Crystal; Case; Functional; Remark; Isotropic ⁴³Ca hyperfine coupling a [MHz]; Axial ⁴³Ca hyperfine coupling b (A∥ = a + 2b) [MHz]
gallium nitride; iron dopant on a gallium site adjacent to a calcium dopant on a gallium site, charge +1, spin 5/2, about Cs symmetry, nucleus: Ca with 4 N at 2.20 to 2.31 Å, part of the defect, 3.2 Å from the atom with the most spin; HSE06; "the ground state is unsure; the isotropic part lacks core polarization"; -3.27; -1.35